DFT results

## Br2Cl4KMoRb (C2), +1.2% uniaxial strain along [001]
r2SCAN meta-GGA results
longest distance from Rb to its first shell of neighbours: 3.719 Å
mean transverse strain: -0.356 %

## Bi4Cs3RbSn4 (Cm), -3% uniaxial strain along [001]
r2SCAN meta-GGA results
longest distance from Rb to its first shell of neighbours: 3.844 Å
mean transverse strain: 0.919 %

## F2KO8RbSe2 (P1), -1% biaxial strain in the (010) plane
r2SCAN meta-GGA results
longest distance from Rb to its first shell of neighbours: 3.112 Å
strain normal to the (010) plane: 0.892 %

## ClO3RbU (P21/m), +2% uniaxial strain along [100]
r2SCAN meta-GGA results
longest distance from Rb to its first shell of neighbours: 3.686 Å
mean transverse strain: -0.496 %

## RbSc5Te4Se4 (Cm), +2.4% biaxial strain in the (001) plane
r2SCAN meta-GGA results
longest distance from Rb to its first shell of neighbours: 4.447 Å
strain normal to the (001) plane: -1.703 %

## RbTe (Pbam), +2.4% uniaxial strain along [100]
GGA-PBEsol results
longest distance from Rb to its first shell of neighbours: 3.961 Å
mean transverse strain: -0.466 %

## Br10CsP2Rb3 (Pmm2), at 0.5 GPa
HSE06 hybrid DFT results
longest distance from Rb to its first shell of neighbours: 3.928 Å
change in volume: -4.565 %

## F7GaRbSc (Amm2), +1.2% uniaxial strain along [001]
HSE06 hybrid DFT results
longest distance from Rb to its first shell of neighbours: 3.317 Å
mean transverse strain: -0.242 %

## Ag2Br4KRb5 (C2/m), -0.75% uniaxial strain along [100]
HSE06 hybrid DFT results
longest distance from Rb to its first shell of neighbours: 3.655 Å
mean transverse strain: 0.227 %